{"formula": "tetragonal YInO2S", "sg": "P4mm, no. 99", "xc": "DFT-HSE06", "calculated band-gap energy [eV]": 3.28}
{"formula": "tetragonal Cr3S2", "sg": "I4/mmm, no. 139", "xc": "r2SCAN+D3(BJ)", "E_form [eV per atom]": -0.16}
{"formula": "monoclinic molybdenum diphosphide (MoP2)", "sg": "C2/m, no. 12", "case": "(001) plane strained biaxially by +3%", "xc": "DFT-PBEsol", "volume per atom [Å³/atom]": 14.9}
{"formula": "tetragonal NbVAu2", "sg": "P4/mmm, no. 123", "case": "(110) plane strained biaxially by -0.75%", "xc": "DFT (LDA)", "N(E) within ~0.2 eV of E_F [states/eV per atom]": 1.145, "avg. Fermi velocity v_F [10⁵ m/s]": 3.321}
{"formula": "Mg5S4Te", "sg": "R3m", "xc": "DFT-r2SCAN", "minimum optical phonon frequency ω_min at the Γ point (imaginary modes negative) [cm^-1]": 36.78}
{"formula": "ScGa2N3", "sg": "Imm2", "xc": "DFT-PBEsol", "VRH shear modulus G [GPa]": 62.74, "Hill-averaged Young's modulus [GPa]": 167.5, "ν (Hill average)": 0.335, "polycrystalline P-wave velocity [km s⁻¹]": 7.045, "isotropic aggregate V_S [km s⁻¹]": 3.509}
{"formula": "hexagonal Ru2Ni", "sg": "P-62m, no. 189", "xc": "DFT-r2SCAN", "volume per atom [Å³/atom]": 12.6}
{"formula": "Au2AgZn", "sg": "P4/mmm", "xc": "PET-OMAD-S (machine-learned potential)", "E_form [eV per atom]": -0.16}
{"formula": "rhombohedral Cd3ZnSTe3", "sg": "R3m, no. 160", "xc": "DFT-r2SCAN", "minimum optical phonon frequency ω_min at the Γ point (imaginary modes negative) [cm^-1]": 25.02, "isotropic average of the lattice thermal conductivity tensor at 300 K [W/(m·K)]": 4.476, "κ_ph(300 K) perpendicular to the c axis [W/(m·K)]": 4.773, "orientation-averaged phonon thermal conductivity at 300 K for isotopically pure material [W/(m·K)]": 4.557}
{"formula": "triclinic NICl", "sg": "P-1, no. 2", "xc": "PET-OMat-S+D3(BJ) (machine-learned potential)", "volume per atom [Å³/atom]": 31.6}
{"formula": "tetragonal AgIrZn2", "sg": "I-4m2, no. 119", "xc": "DFT (LDA)", "calculated band-gap energy [eV]": 0.00}
{"formula": "orthorhombic Mo4N3", "sg": "Cmmm, no. 65", "xc": "DFT-HSE06", "volume per atom [Å³/atom]": 10.7}